Simulation summary

optB88-vdW//rev-vdW-DF2 predicts that adsorbed Ni(C2H5)Cl on Al-terminated Ni2Al3(10-11) (remark: the same calculation in rev-vdW-DF2 missed its lab check) has a formation energy w.r.t. Ni(s) + CH4(g) + HCl(g) + H2(g) of -1.58 eV.